DFT results

formula & symmetry & system & theory & remark & result \\
\hline
interstitial Ge atom in porous organosilicate glass (SiCOH) with two methyls per three Si atoms & - & charge state +1, E$_{F}$ at midgap, averaged over the lowest-energy site of each cell & r²SCAN & not checked against measurements; the glass is a bond-switching model & formation energy in the Ge-rich limit (bulk Ge reference) 3.31 eV; insertion energy relative to an isolated Ge atom -0.57 eV \\
zirconium diboride & P6/mmm & fluorine trapped by the zirconium vacancy, F coordinated by 1 B, vacancy formation energy included, F referenced to F$_{2}$ gas and removed Zr to elemental Zr & r²SCAN & not checked against measurements & solution energy without ZPE correction 4.79 eV; heat of solution with zero-point correction 4.83 eV \\
extra magnesium atom in amorphous SiOₓ where x = 1.75 & - & charge state +2, E$_{F}$ at midgap, averaged over the lowest-energy site of each cell & HSE06 on r²SCAN geometries & not checked against measurements; the glass is a bond-switching model & insertion energy relative to an isolated Mg atom -0.26 eV \\
tungsten disilicide & I4/mmm & cadmium-on-silicon substitution & r²SCAN & not checked against measurements; may not be converged with the cell's size & solution energy of Cd relative to bulk Cd and bulk Si 2.71 eV \\